DFT results

hybrid DFT (HSE06) gives the N_O defect in rutile stannic oxide [P4_2/mnm, #136] (net spin 0 μB at charge +5 and 1 μB at charge +4) (remark: it has rearranged away from the named sites; the same atoms are lower as another defect; an unsure charge correction; such values missed their lab check) an emission FWHM at 0 K for electron capture in charge state +5 of 0.52 eV.
DFT (PBEsol) gives the band of the symmetric N-H stretch of weakly hydrogen-bonded NH2 bonded to two Hf (one mode per cell) at the reacting site after the step N-H* + MoO2Cl2 → N-MoO2Cl* + HCl on aminated monoclinic HfO2(001) with 3.8 bridging NH2 and 3.8 bridging OH per nm² (1.1 nm² cell) (remark: not checked against measurements; the product may have lower forms) an IR band intensity per simulation cell (electric field along the surface normal) of 10 km/mol.
r2SCAN+rVV10 gives a loss peak (mostly the O-H stretch of weakly hydrogen-bonded OH bonded to Si; the higher in wavenumber of 2 such) in the infrared difference spectrum (after less before, reacting groups only, field normal to the surface, 20 cm-1 line width) of the step O-H* + SiH3(NiPr2) → O-SiH3* + HNiPr2 on hydroxylated α-cristobalite SiO2(101) (single silanols, 4.9 OH/nm²) (1.6 nm² cell) (remark: not checked against measurements; the product may have lower forms) an equivalent single-line IR intensity of the bleach (peak-height basis, per cell) of 6.8 km/mol.
TASK on r2SCAN geometries gives InAs (F-43m) with a substitutional mercury concentration of 1.1×10²¹ cm⁻³ (6.25% of the indium sublattice) (periodic array of neutral dopants, at the undoped r2SCAN+rVV10 lattice, no spin-orbit coupling) (remark: not checked against measurements) a depth of the Fermi level below the VBM (pristine host, same hole density, compensating jellium) of 0.290 eV.
hybrid DFT (HSE06) predicts that the (S_N–H_i) defect complex in boron nitride [F-43m, #216] (charge +1, spin 1/2, about Cs symmetry, nucleus: N with 4 B at 1.53 to 1.57 Å, 3.6 Å from the atom with the most spin, mean of 2 alike) (remark: this charge is never the stable one) has a smallest-magnitude principal value of the ¹⁴N hyperfine tensor of 6.71 MHz, a ¹⁴N principal hyperfine coupling constant (middle by magnitude) of 6.74 MHz, a largest-magnitude principal value of the ¹⁴N hyperfine tensor of 8.29 MHz and a core-polarization contribution to the ¹⁴N isotropic hyperfine coupling constant of -0.31 MHz.
LDA on r2SCAN+rVV10 geometries gives a ferroelectric o-phase (Pca21) Hf0.5Zr0.5O2 (001) layer between two grounded O-terminated RuO2 (100) contacts (8 cation planes thick, ordered alloy, rutile RuO2 strained to fit the film, abrupt single-domain model, polarization counted from cubic fluorite, with 1/2 O added for each outermost cation at its top interface, at the top electrode) (remark: the same calculation in r2SCAN+rVV10 missed its lab check; sensitive to spin; includes any change in the interface's bonding) a Φ_n(P away from electrode) − Φ_n(P toward electrode) of 0.02 eV.
B2GP-PLYP-D3(BJ)//ωB97X-D3(BJ) predicts that the gas-phase dissociation Ti(MeCp)H3 → TiH3 + MeCp (remark: not checked against measurements) has a D_0 of 4.17 eV.
DFT (PBEsol) predicts that Mg on Ge's site in diamond-cubic Ge [Fd-3m] (at the measured lattice, charge -2, Td symmetry, local vibrational mode: the only one, 3-fold degenerate) (remark: the cell may be too small) has a harmonic wavenumber for a supercell of 64 lattice sites with single-k-point sampling of 365 cm^-1.
hybrid DFT (HSE06) gives In on Si's site next to Se on Si's site in diamond cubic Si [Fd-3m] (charge 0, spin 1/2, about C3v symmetry, nucleus: Si with 4 Si at 2.35 to 2.36 Å, 3.86 Å from the atom with the most spin, mean of 3 alike) (remark: probably depends on the cell's size; the isotropic part lacks core polarization) a ²⁹Si HFC A_xx (principal value of smallest magnitude) of -12.7 MHz, a ²⁹Si principal hyperfine coupling constant (intermediate in magnitude) of -12.9 MHz and a ²⁹Si principal hyperfine coupling constant of largest magnitude of -14.9 MHz.
harmonic transition-state theory on optB88-vdW//rev-vdW-DF2 predicts that HCOOH* → HCO* + OH* on rhodium(211) with a preadsorbed acac layer of 1.7 acac per nm² (1.78 nm² cell, acac: acetylacetonate) (remark: the same calculation in rev-vdW-DF2 missed its lab check on clean surfaces' barriers; any barrier to entering the layer is left out) has a log10 of the reactive sticking coefficient at 300 °C, neglecting site blocking by the layer of -0.2.
r2SCAN on HSE06 geometries gives the (Mg_Zr–Ti_Zr) defect complex in m-zirconium dioxide (charge -1, spin 1/2, about C1 symmetry, nucleus: O with 3 Zr at 2.06 to 2.22 Å, 2.62 Å from the atom with the most spin) (remark: this charge is never the stable one; in a test radical the isotropic part was over 25% off the all-electron value) an isotropic ¹⁷O HFCC of -19.2 MHz and an axial component of the ¹⁷O hyperfine tensor, (A∥ − A_iso)/2 of -14.4 MHz.
TASK predicts that the N-decorated V_S near the interface between amorphous HfO2 and monolayer MoS2 (1.5 Å into the monolayer MoS2 from interface 1) (remark: one site in one model; shallow levels aren't counted) has a stable charge q (E_F at the ML MoS2 VBM) of 1 e and a charge state with the lowest formation energy for E_F at the CBM of ML MoS2 of -1 e.
r2SCAN+rVV10 predicts that a C atom (bonded to 3 H and N; one of 2 alike) of intact adsorbed (3-dimethylaminopropyl)dimethylindium on bare Cu(111) (coverage 1.14 per nm²) (remark: partly dissociated, with a bond stretched by over 18%; at best metastable, as a reacted form is lower) has a length of the shortest carbon–hydrogen bond of 1.09 Å, a length of the longest carbon–hydrogen bond of 1.10 Å, an interatomic distance between bonded C and N atoms of 1.47 Å and a height above the topmost non-hydrogen atom of the adsorbate-free surface of 2.8 Å.
RPBE predicts that an N dangling bond bonded to two Si, close to the interface of Si3N4 on polar GaN faces (3.3 Å into the amorphous Si3N4 from interface 1, the Ga face, (0001), of GaN against Si3N4, total charge 0, reaction: N• + H2 → N-H + H) (remark: one path at one site in one model; not checked against measurements) has an activation energy of the forward reaction of 0.15 eV, an E_a,rev of 0.48 eV and an energy of reaction (final minus initial state) of -0.33 eV.
hybrid DFT (HSE06) gives B on Mg's site next to Li on Mg's site in MgO [Fm-3m] (charge -1, spin 1/2, about Cs symmetry, nucleus: O with 6 Mg at 2.04 to 2.12 Å, 4.16 Å from the atom with the most spin, mean of 2 alike) a smallest-magnitude principal value of the ¹⁷O hyperfine tensor of -5.68 MHz, a ¹⁷O principal hyperfine coupling constant (middle by magnitude) of -5.70 MHz, a principal component of A(¹⁷O) with the largest absolute value of -6.68 MHz and a core contribution to the ¹⁷O Fermi contact term of 0.07 MHz.
HSE06 ΔSCF on r2SCAN+rVV10 geometries predicts that a surface Ga atom (bonded to 4 O, and to O of the adsorbate; 1.9 Å below the adsorbate-free surface's top heavy atom) beside the adsorbed product of the step OH* + MeOH → OMe* + H2O on hydroxylated β-Ga2O3(010), with 5.8 terminal OH and 5.8 bridging OH per nm² (coverage 0.73 per nm²) (remark: its lab check passed, but had no case like this; the product may have lower forms) has a binding energy offset of the gallium 2p3/2 photoemission peak from the substrate's own peak of 0.06 eV.